Computed values

1. SnPb5S2Se4 (space group C2/m): r2SCAN (remark: doubtful: the cell and its end members may not have kept one structure) excess enthalpy over a mechanical mixture of Immm Pb$_3$SSe$_2$ and Immm Sn$_3$SSe$_2$ 4.115 meV atom⁻¹
2. Sn$_3$Pb$_3$S$_2$Se$_4$ (space group C2, No. 5): HISS (remark: doubtful: it includes the strain energy of another functional's geometry) excess enthalpy over a mechanical mixture of Immm Pb$_3$SSe$_2$ and Immm Sn$_3$SSe$_2$ 20.67 meV atom⁻¹